Computed values

Formula, Symmetry, System, Method, Result
hexagonal InLa2RbGeTe2(11-20) slab, "P6_3/mmc, #194", -, r2SCAN+rVV10, work function 3.36 eV
Ca5Cd3O8, R-3m, -, hybrid DFT (HSE06), theoretical least direct gap 4.24 eV
orthorhombic NiZr3(001) slab, "Cmcm, #63", non-spin-polarized, DFT (r2SCAN), work function 3.04 eV
monoclinic Hf11Sc9C4N16, "C2/m, #12", -, DFT (r2SCAN), formation energy -1.92 eV per atom
Ti3Fe2Hg2, I4/mmm, -, DFT (r2SCAN), theoretical band gap 0.00 eV
rhombohedral Ir6Y7, "R-3m, #166", non-spin-polarized, DFT (r2SCAN), density 10.83 g/cm³; cohesive energy 6.29 eV/atom; states at Fermi level 0.273 per eV per atom
monoclinic beryllium hydrogen carbonate (Be(HCO3)2), "C2/c, #15", -, hybrid DFT (HSE06), theoretical least direct gap 7.97 eV
hexagonal CdRbAs, "P6_3/mmc, #194", -, hybrid DFT (HSE06), theoretical least direct gap 0.41 eV